DFT results

Within HSE, CsLiZnF6 (cesium lithium zinc fluoride) (P-31c, no. 163) (in the unit cell of CsLiHgF6) is found to have a theoretical bandgap energy of 0.00 eV. intermetallic LaPtAuIn2 (P4/nmm, no. 129) was studied in LDA, where its theoretical bandgap energy equals 0.00 eV. B5P2Bi2Sb (R3m, no. 160) (-3.6% equibiaxial strain in (11-20)) was studied in HISS+SOC, where its theoretical bandgap energy equals 0.21 eV. Mg2CdZnS4 (magnesium cadmium zinc sulfide) (P3m1, no. 156) was studied in HSE, where its theoretical bandgap energy equals 3.04 eV. ZrMoSi2C4 (P3m1, no. 156) was studied in HISS, where its theoretical bandgap energy equals 0.00 eV. Bi2GeO5 (Cmc2_1, no. 36) was studied in HSE, where its theoretical bandgap energy equals 3.72 eV. In the lab, Bi2GeO5 (orthorhombic, Cmc21) shows an optical gap of 3.35 eV (powder, nanostructure, from absorption edge near 370 nm, nanosheet microflowers, UV-vis diffuse reflectance). Within r²SCAN, Na9PTe3 (Pm-3m, no. 221) is found to have a theoretical bandgap energy of 1.24 eV. Within HSE, PbS2 (lead sulfide) (P4/nmm, no. 129) (in the unit cell of NpS2) is found to have a theoretical bandgap energy of 0.00 eV. hexagonal Ga2S3 (P61) was studied in HSE, where its theoretical bandgap energy equals 2.97 eV. As measured, Ga2S3 (Cc) has a band gap of 3.2 eV. Ga5AlN3Sb3 (Cm) was studied in r²SCAN, where its theoretical bandgap energy equals 0.00 eV. Al2InGa5As7Sb (Pm) was studied in r²SCAN (remark: doubtful: the gap is so narrow that the bands may be crossed or inverted), where its theoretical bandgap energy equals 0.03 eV. scheelite LuNbO4 (+0.8% equibiaxial strain in (001)) was studied in HSE, where its theoretical bandgap energy equals 5.46 eV. Within HSE, GaSe2 (gallium selenide) (P1, no. 1) (ε_[100] = +2.4%, uniaxial) is found to have a theoretical bandgap energy of 1.54 eV. Within HSE, Ca4H6BrCl (C2/m) (+1.5% uniaxial strain along [010]) is found to have a theoretical bandgap energy of 2.65 eV. quaternary Heusler CrFeCoGe (+1.6% equibiaxial strain in (001)) was studied in HSE12s, where its theoretical bandgap energy equals 0.00 eV. Within SG4, ZrTa5B6 (C2/m) (+2% biaxial strain in the (001) plane) is found to have a theoretical bandgap energy of 0.00 eV.